DFT results

Bi3 Ga4 In1 P2 (I4̄m2, #119) by DFT-r2SCAN -> crystal density 6.408 g cm⁻³, mean NN distance 2.599 Å, lattice constant a 4.292 Å, lattice parameter c 30.46 Å, Bi-site bond length averaged over the 4 nearest neighbours 2.703 Å
Cu4 Pd1 Zn3 (Im3̄m, #229) by SOGGA -> volume per atom 12.4 Å3/atom
Al1 Ca1 Cu1 (I4/mmm, #139) by DFT-PBEsol -> calculated energy gap 0.00 eV
cubic antiperovskite Ca₃AuN, -1.2% uniaxial strain along [001] by PET-MAD-S 1.6 (machine-learned potential) (remark: without LO-TO splitting) -> highest optical phonon frequency at Γ 373 1/cm
O2 Si1 (I4̄2d, #122) by AFQMC -> crystal binding energy relative to isolated atoms 6.483 eV atom⁻¹ [measured: O2 Si1 (quartz, P3121): cohesive energy 1851 kJ/mol, or 6.395 eV per atom (0 K)]
PdTeSe (P21/c) by DFT-r2SCAN -> N(E) within ~0.4 eV of EF 0.499 states/eV per atom
Ga1 Pt1 (P6₃/mmc, #194) by DFT-r2SCAN -> volume per atom 16.9 Å3/atom
Al1 As3 Ga2 In1 Sb1 (Amm2, #38), +4.5% biaxial strain in the (001) plane by PET-MAD-S 1.6 (machine-learned potential) -> volume per atom 26.8 Å3/atom
Mg3 S2 Se1 (Immm, #71) by r2SCAN50 -> calculated energy gap 5.78 eV
Hf1 Rh9 V2 (P3̄m1, #164), +1.6% biaxial strain in the (0001) plane by MACE-MPA-0 (machine-learned potential) -> volume per atom 14.7 Å3/atom
CdZnSn2O6 (R3) by r2SCAN+rVV10 -> me* 0.21 m_e
TaNb5Si2 (P-4m2) by DFT-HSE06 -> bulk modulus B0 199 GPa